{"compound": "Al1 Ga1 Li2 Te4", "space_group": "Pc", "method": "MS1", "calculated band gap [eV]": 2.13}
{"compound": "WReS2Se2", "space_group": "Cm", "system": "sheet, 2 layers", "method": "r²SCAN+rVV10", "calculated band gap [eV]": 0.00}
{"compound": "Au1 Cu1 Pd1 Sn2 (11-20) surface", "space_group": "P3m1", "system": "6.6 Å film", "method": "PBEsol", "calculated band gap [eV]": 0.00}
{"compound": "Li1 Rb2 Sb1", "space_group": "Cmcm", "method": "LDA", "calculated band gap [eV]": 0.60}
{"compound": "NbMo", "space_group": "Fd-3m", "system": "(311) surface, 7.7 Å film", "method": "HISS", "calculated band gap [eV]": 0.00}
{"compound": "Au1 Ga1 Se2 (101) surface", "space_group": "I-42m", "system": "5.1 Å film", "method": "PBEsol", "calculated band gap [eV]": 1.69}
{"compound": "MgHfAs2", "space_group": "R-3m", "system": "(11-20) surface, 7.6 Å film", "method": "HSE06", "calculated band gap [eV]": 0.80}
{"compound": "LuZnSn2", "space_group": "P4/nmm", "system": "(100) surface, 8.5 Å film", "method": "HSE06", "calculated band gap [eV]": 0.00}
{"compound": "Ba2 O8 Zr3 (110) surface", "space_group": "C2/m", "system": "17.2 Å film", "method": "HSEsol", "calculated band gap [eV]": 5.05}
{"compound": "Cl5 Fr2 Mo1 O1", "space_group": "I4mm", "method": "HSEsol", "calculated band gap [eV]": 2.59}
{"compound": "Ca2 F1 N1 (001) surface", "space_group": "Fd-3m", "system": "9.9 Å film", "method": "HSE06", "calculated band gap [eV]": 2.11}
{"compound": "MgZn2Cd3S2Se4", "space_group": "Cm", "method": "PBE0", "calculated band gap [eV]": 2.74}
{"compound": "Ni5In3Sn2", "space_group": "Cmcm", "system": "(110) surface, 7.9 Å film", "method": "r2SCAN", "calculated band gap [eV]": 0.00}
{"compound": "LaYBiTe", "space_group": "R3m", "system": "(11-20) surface, 6.7 Å film", "method": "r2SCAN", "calculated band gap [eV]": 0.00}
{"compound": "Pd2Au3CuSn6", "space_group": "P-3m1", "method": "HSE06", "calculated band gap [eV]": 0.00}
{"compound": "Fe1 La2 Mg1 S3 Se3", "space_group": "R3", "method": "rMS-RPBEl", "calculated band gap [eV]": 0.00}
{"compound": "Si4 V1 W1", "space_group": "P4/mmm", "method": "LDA", "calculated band gap [eV]": 0.00}
{"compound": "Ga4 In1 Ir1 Nd1", "space_group": "P4/mmm", "method": "PBEsol", "calculated band gap [eV]": 0.00}
{"compound": "Ni1 Pt1 Zn3 (010) surface", "space_group": "C2/c", "system": "13.6 Å film", "method": "LDA", "calculated band gap [eV]": 0.00}
{"compound": "Ti4MnIr", "space_group": "P4/mmm", "method": "HSE06", "calculated band gap [eV]": 0.00}
{"compound": "CuCoS2", "system": "(11-20) film, about 12 Å thick (on the ordered crystal's own axes), with Zn for the outermost Co", "method": "HSEsol", "calculated band gap [eV]": 0.00}
{"compound": "Ag2 Au7 In2 (110) surface", "space_group": "C2/m", "system": "12.4 Å film", "method": "HISS", "calculated band gap [eV]": 0.00}
{"compound": "Hf3 S4 Se2", "space_group": "P31m", "method": "rev-vdW-DF2", "calculated band gap [eV]": 1.00}
{"compound": "Ca1 P1 S3", "space_group": "R-3", "system": "two-dimensional (2D) nanosheet, 3 layers", "method": "HISS", "calculated band gap [eV]": 4.41}
{"compound": "Mg3La3AuIn2", "space_group": "P-62m", "system": "(10-10) surface, 6.6 Å film", "method": "HSE03", "calculated band gap [eV]": 0.00}
{"compound": "Au1 Ba1 Ge1 In2", "space_group": "I4mm", "method": "LDA", "calculated band gap [eV]": 0.00}
{"compound": "YAgAl", "space_group": "P-62m", "system": "(10-10) surface, 6.2 Å film", "method": "HSE06", "calculated band gap [eV]": 0.00}
{"compound": "La1 O6 Sb1 Sn1 (11-20) surface", "space_group": "P312", "system": "10.7 Å film", "method": "HSE06", "calculated band gap [eV]": 4.06}
{"compound": "In1 Pd2 Sr1", "space_group": "Pmmn", "method": "PBEsol", "calculated band gap [eV]": 0.00}
{"compound": "Fe1 Pt2", "system": "(10-10)-oriented film, about 13 Å thick, with Ru for the outermost Fe", "method": "PBEsol", "calculated band gap [eV]": 0.00}
{"compound": "Zr3Ti3SiAs2", "space_group": "P-62m", "system": "(10-10) surface, 6.0 Å film", "method": "PBEsol", "calculated band gap [eV]": 0.00}
{"compound": "ZrPdSi", "space_group": "P-62m", "system": "(10-10) surface, 17.1 Å film", "method": "r2SCAN", "calculated band gap [eV]": 0.00}